[RPBE] gallium(III) arsenide [F-43m, #216], ordered alloy formed by replacing 1 out of every 8 Ga atoms with Ge, electrically neutral F-43m cell of Ga7GeAs8, shear loading along [11-2] on (111), fully relaxed apart from the imposed shear (remark: not checked against measurements; another distortion may set in much earlier; earlier instabilities weren't tested): ideal shear strength (first peak of the true stress) = 4.55 GPa, engineering shear strain at the peak stress = 38.5 %, change in the ideal shear strength from the pure host's = -14.2 %
[PBEsol] OH-terminated α-cristobalite SiO2(101) with 4.9 single Si-OH groups per nm², band of the Si-O stretch of O bonded to Hf and Si (mixed with the Hf-O stretch of O bonded to Hf and Si; one mode per cell) at the reacting site before the step O-HfBr3* + H2S → O-HfBr2(SH)* + HBr (earlier: HfBr4 binds at O-H and loses Br as HBr), 1.6 nm² supercell (remark: not checked against measurements; rough, from few k-points): infrared intensity (per cell, summed over both in-plane directions) = 250 km/mol
[r2SCAN on HSE06 geometries] gallium(III) nitride, fluorine–lithium complex (F_N–Li_Ga), charge +1, spin 1/2, about Cs symmetry, nucleus: N with 4 Ga at 1.95 to 1.96 Å, 3.0 Å from the atom with the most spin, mean of 2 alike (remark: in a test radical the isotropic part was over 25% off the all-electron value): isotropic ¹⁴N hyperfine coupling a = 4.41 MHz, axial ¹⁴N hyperfine coupling b (A∥ = a + 2b) = 2.83 MHz
[HSE06] hafnia [Pca21, #29], lanthanum–silicon complex (La_Hf–Si_Hf), charge 0, spin 1/2, about C1 symmetry, nucleus: Hf with 7 O at 2.05 to 2.23 Å, 2.23 Å from the atom with the most spin (remark: a lower, rearranged state exists; the electron may be partly the host's own; the isotropic part lacks core polarization): isotropic ¹⁷⁷Hf hyperfine coupling a = -17.6 MHz, axial ¹⁷⁷Hf hyperfine coupling b (A∥ = a + 2b) = -0.61 MHz